Computed values

Formula & Symmetry & System & Functional & Remark & Highest phonon wavenumber at q = 0 (without LO–TO splitting) [cm^-1] \\
\hline
TiMo$_3$Si$_2$C$_6$ & No. 156 & -1.5% uniaxial deformation along [0001] & DFT-r2SCAN & without LO-TO splitting & 785 \\
ZrTaV$_4$ & No. 216 & - & PET-OMat-S (machine-learned potential) & without LO-TO splitting & 305 \\
ordered K$_{0.5}$Rb$_{0.5}$TlO & No. 8 & -2.4% equibiaxial strain in (010), other strain components zero & DFT-r2SCAN & without LO-TO splitting & 382 \\
LaSc$_2$AlN$_4$ & No. 47 & lattice parameters set to YSc$_2$AlN$_4$ values & SevenNet-0 (machine-learned potential) & without LO-TO splitting & 700 \\
HfPtSSe$_3$ & No. 156 & - & optB88-vdW & without LO-TO splitting & 293 \\
Ba$_2$Li & No. 140 & - & DFT-r2SCAN & without LO-TO splitting & 209 \\
Ba3Sb2O8 & R-3m & +1.2% biaxial strain in the (0001) plane & DFT-HSE06 & without LO-TO splitting & 793 \\
ordered Ta$_{0.5}$Nb$_{0.5}$As$_{0.5}$Sb$_{0.5}$ & No. 25 & - & DFT-HSE06 & without LO-TO splitting & 264 \\
Mg$_2$ZnTe$_3$ & No. 9 & - & PET-OMat-S (machine-learned potential) & without LO-TO splitting & 256 \\
YLuV$_2$O$_8$ & No. 82 & - & r2SCAN+D3(BJ)-ATM & without LO-TO splitting & 849 \\
Ba$_2$Cu$_3$AgO$_4$ & No. 12 & +2% uniaxial deformation along [010] & DFT-r2SCAN & without LO-TO splitting & 627 \\
Ca3Ag2Ge & P4/mmm & - & DFT-PBEsol & without LO-TO splitting & 191 \\